Computed values

compound	system	functional	remark	effective Bader charge at the TS geometry of the Zn atom taking part in the reaction [e]	effective Bader charge at the TS geometry of the Cl atom taking part in the reaction [e]
α-cristobalite SiO2(101) with a single-silanol density of 4.9 nm⁻²	reaction O-ZnCl* + H2O → O-Zn(OH)* + HCl (co-reactant's ligand exchange; following O-H* + ZnCl2 → O-ZnCl* + HCl; the grafted Zn is bonded to one O and one OH of the surface), 1.63 nm² supercell	r²SCAN+rVV10	charges from the smooth valence density	1.33	-0.61